[GGA-PBEsol] tetragonal Ti5NbCo4 (space group P4/mmm): DOS near E_F (about ±0.2 eV) = 1.065 states/eV per atom, spin polarisation in the vicinity of the Fermi level = 3.63 %, G_VRH = 40.94 GPa, polycrystalline Young's modulus (Hill) = 113.0 GPa, C11 = 242.3 GPa, C12 = 152.4 GPa
[r²SCAN] (11-20) rhombohedral V2IrC surface (space group R3m), 5.6 Å thick layer: DOS near E_F (about ±0.2 eV) = 0.920 states/eV per atom